When the etch step *Al + *F → AlF(g) (the Al is an adatom, and takes F from the terrace) on NiAl(110) with 1.1 F per nm² on the terrace (surface unit cell of 0.92 nm²) is calculated with r2SCAN+rVV10 (remark: another form of the site takes a further ligand with no barrier), the ΔZPE‡ is -0.01 eV and the ZPE correction to ΔEr to the separated products is -0.03 eV.
We ran TASK on r2SCAN+rVV10 geometries on As-substituted 2H-MoTe2 (P63/mmc, 2.08% of Te replaced, N_As = 5.4×10²⁰ cm⁻³) (neutral dopants periodically arranged in the layered bulk, cell fixed to the undoped r2SCAN+rVV10 one, spin-orbit interaction omitted) (remark: the same calculation in HSE06 missed its lab check) and found that its computed energy gap change due to doping, between the band edges of host character is -0.106 eV.
When the gas-phase dissociative ionization e⁻ + LaS → La⁺ + S + 2 e⁻ is calculated with CCSD(T)//ωB97X-D3(BJ) (remark: not checked against measurements; an atom's spin-orbit lowering may be too small), the thermodynamic threshold (T = 0 K) is 11.37 eV.
We ran B2GP-PLYP-D3(BJ)//ωB97X-D3(BJ) on the gas-phase ion-pair formation e⁻ + RuMeCl → RuMe⁺ + Cl⁻ + e⁻ (remark: not checked against measurements; a ground state's spin is unsure) and found that its thermodynamic threshold (T = 0 K) is 7.55 eV.
When wurtzite GaN containing 16.7 at.% lutetium relative to total cations ((0001) film, 0% biaxial strain, one Ga40Lu8N48 SQS) is calculated with GGA-PBEsol (remark: not checked against measurements), the k_t² is 4.6 %.
When Be on Ga's site next to Cl on O's site in β-Ga2O3 [C2/m] (charge 0, at a 4-fold site of Ga and a 3-fold site of O, Cs symmetry, atom: the defect's Be, with 3 O and 1 Cl as neighbours) is calculated with r²SCAN, the largest eigenvalue of the on-site force-constant matrix (all other atoms held fixed) is 19.2 eV/Å², the intermediate principal value of the onsite force-constant tensor Φii (all other atoms clamped) is 15.9 eV/Å² and the on-site force constant along the softest direction (all other atoms fixed) is 6.94 eV/Å².
When an isolated neutral F–Ne atom pair (lowest electronic state found, head-on collision, vs. center-of-mass energy) is calculated with scalar-relativistic MP2 (remark: not checked against measurements), the minimum internuclear distance at a collision energy of 1000 eV is 0.2948 Å and the minimum internuclear distance at a collision energy of 3000 eV is 0.166 Å.
When atomic O on O-precovered Rh(211) (7.5 O/nm²) (1.07 nm² surface supercell) is calculated with optB88-vdW//rev-vdW-DF2 (remark: the same calculation in rev-vdW-DF2 missed its lab check on clean surfaces), the energy of formation from H2O(g) and H2(g) is 1.07 eV and the adsorption energy difference from the bare surface (positive if weaker) is 1.04 eV.
When the clean p(2×2)-reconstructed Si(100) surface with asymmetric (buckled) dimers after uptake of 6.8 Cl atoms/nm² (surface unit cell of 1.18 nm²) is calculated with HSE06//r2SCAN+rVV10 (remark: r2SCAN+rVV10 missed its lab check on level shifts), the change in vacuum level on surface modification, aligned to the potential in the slab interior is 0.77 eV.
We ran RPBE//rev-vdW-DF2 on Al(dmap)(CH3) adsorbed on Cu(111) (dmap: 1-dimethylamino-2-propoxide) (remark: the same calculation in rev-vdW-DF2 missed its lab check) and found that its formation energy w.r.t. Al(s) + CH4(g) + H2O(g) + NH3(g) + H2(g) is 5.28 eV.
We ran RPBE//rev-vdW-DF2 on SiN(CH3)2 adsorbed on Si/Ti-terminated C54-TiSi2(131) (axes a < b < c) (remark: the same calculation in rev-vdW-DF2 missed its lab check) and found that its formation energy relative to CH4(g), NH3(g), SiH4(g) and H2(g) is 1.14 eV.
We ran GGA-PBEsol on Pt2MgCa2 [#71] (remark: not checked against measurements) and found that its combined area of the spin-up and spin-down Fermi surfaces is 21.0 Å⁻², its vF (Fermi-surface average) is 7.17 ×10⁵ m/s and its N(EF) is 0.435 states/(eV atom).
When Ir on Al's site in zinc-blende AlAs [F-43m] is calculated with r²SCAN (remark: this charge state isn't settled), the shortest Ir–As bond length, q = 0 is 2.40 Å, the displacement of Ir from the lattice site in charge state 0 is 0.20 Å, the shortest Ir–As bond length, q = -1 is 2.45 Å and the displacement of Ir from the lattice site in charge state -1 is 0.02 Å.
We ran scalar-relativistic LDA on an isolated neutral As–Bi atom pair (lowest state found, E(AB) − E(A) − E(B)) (remark: not checked against measurements; lacks spin-orbit coupling, which matters here) and found that its pair interaction energy at an interatomic distance of 1.8 Å is 2.545 eV, its pair interaction energy at an interatomic distance of 2 Å is -2.316 eV and its pair interaction energy at an interatomic distance of 2.2 Å is -4.097 eV.
We ran r2SCAN+rVV10 on t-phase HfO2 (P42/nmc) with 3.12% Cd (cation-site basis) and 1.56% compensating O vacancies (O-site basis) (unstressed, disorder represented by a single Hf31CdO63 quasirandom cell) (remark: not checked against measurements) and found that its shortest axis of the pseudocubic unit cell is 5.060 Å, its pseudocubic lattice parameter bpc, with apc ≤ bpc ≤ cpc is 5.060 Å and its longest pseudocubic lattice parameter is 5.172 Å.
We ran LDA on r2SCAN+rVV10 geometries on a free-standing (011) film of 8 cation layers cut from polar orthorhombic (Pca21) HfO2 (polar axis c, with 1 H2O taken up on each face per 37 Å² cell) (remark: not checked against measurements) and found that its ΔE_bulk of the parent phase relative to the m-phase (P21/c) is 48.6 meV per cation.
We ran LC-ωPBE-D3(BJ)/SMD//B3LYP-D4 on aqueous Si–Br bond breaking by H2O with HF as promoter in SiH(SiH3)2–Br (cluster model for Si following halogen-based etching) (3 additional explicit water molecules, 1 M etchant, associative mechanism) (remark: this method missed its lab check) and found that its G(reactant complex) − G(separated reactants) at 25 °C is 30.6 kJ mol⁻¹, its ΔG(INT) vs. separated reactants (adduct, 25 °C) is 24.9 kJ mol⁻¹, its Gibbs free energy ΔG at 25 °C of the second transition state, involving cleavage of the Si–Br bond and 2 hydrogen transfers, referenced to infinitely separated reactants is 22.9 kJ mol⁻¹ and its ΔGPC relative to isolated reactants (T = 25 °C) is 9.5 kJ mol⁻¹.
We ran r²SCAN on missing O atom near the interface of amorphous SiO2 with amorphous InGaZnO4, atomistic model 2 (1.2 Å into the amorphous InGaZnO4 from interface 1, total charge +2, reaction: H in the O vacancy + H on a nearby anion → the vacancy + H2) (remark: one path at one site in one model; the reactants have a lower arrangement; only H's modes are counted; not checked against measurements) and found that its ZPE correction to the forward barrier (H) is -0.133 eV, its zero-point energy contribution to the forward reaction barrier for deuterium is -0.094 eV, its zero-point contribution to the barrier of the back reaction with hydrogen is -0.027 eV, its ΔE_ZPE,rev (D) is -0.019 eV, its reaction-energy shift from zero-point motion for ¹H is -0.106 eV and its ZPE correction to ΔE_rxn with D in place of H is -0.075 eV.
We ran HSE06-D3(BJ)//r2SCAN+rVV10 with a ωB97M-V cluster correction on the etch step (*O)3Si(SH) + HF(g) + H2O(g) → (*O)3SiF + H2O(g) + H2S(g) (HF replacing SH, with H2O as the proton's relay) on α-cristobalite SiO2(101) surface with 4.9 single silanols/nm² (1.63 nm² supercell) (remark: r2SCAN+rVV10 missed its lab check on barriers) and found that its activation energy from the adsorbed state is 1.33 eV, its energy of the transition state with respect to the infinitely separated reactants is 0.15 eV and its reverse barrier height measured from the adsorbed product state is 1.80 eV.
We ran LAK on r2SCAN geometries on an O atom (bonded to 1 In, 1 Ga and 1 Zn; 3.93 Å from the defect) at an O vacancy (charge 0; the missing O was bonded to 2 In and 1 Zn; nearest metals In at 1.8 Å, In at 1.9 Å, Zn at 2.0 Å, Ga at 3.0 Å and Zn at 3.4 Å) in amorphous InGaZnO4 generated with a cooling rate of 3 K/ps (remark: such values missed their lab check; a learned potential made the glass) and found that its NQCC C_Q for ¹⁷O is 3.97 MHz.
When Ni(CH3N(CH3)CH2CHN(CH3)CH3) adsorbed on Si-terminated NiSi2(111) is calculated with rev-vdW-DF2, the shortest Ni–Si bond length between adsorbate and surface is 2.21 Å, the shortest adsorbate-surface Ni-Ni bond length is 2.54 Å, the shortest N–Si bond length between adsorbate and surface is 2.03 Å, the d_max(C-N) within the adsorbate is 1.54 Å, the Ni–C bond length in the adsorbate is 1.99 Å and the C–C bond length in the adsorbate is 1.52 Å.
When an isolated neutral Ti–Tl atom pair (spin treatment: unrestricted, state: lowest found) is calculated with scalar-relativistic r2SCAN (remark: spin-contaminated, so the true ground state's may differ), the twice the total spin projection (2S_z) at 1.8 Å is 3.
When an O atom (bonded to 3 In and 1 Ga; 2.88 Å from the defect) at an O vacancy (charge +2; the missing O was bonded to 2 In and 2 Ga; nearest metals In at 2.2 Å, Ga at 2.2 Å, Ga at 2.3 Å, In at 2.4 Å and In at 3.0 Å) in amorphous In-Ga-Zn oxide (In:Ga:Zn = 3:2:1) is calculated with r²SCAN (remark: such values missed their lab check; a learned potential made the glass; includes a lasting rearrangement of the glass), the NQCC C_Q for ¹⁷O is 2.09 MHz and the electric-field-gradient (EFG) asymmetry η is 0.42.
When Si–N scission by H2O (aq, H3PO4-assisted) at corner Si(NH2)-NH of cage Si4(NH)6 (Si3N4 cluster model, H at other corners) (3 additional explicit water molecules, 1 M etchant, associative mechanism) is calculated with ωB97M-V/C-PCM//B3LYP-D4 (remark: this method missed its lab check; ωB97M-V's Si-N barriers are far below those from measured etch rates), the Gibbs free energy barrier at 25 °C (largest rise from the reactants or any preceding minimum) is 24.7 kJ mol⁻¹ and the log10 of the per-bond transition state theory rate in s⁻¹ at 25 °C in 1 M etchant is 8.5.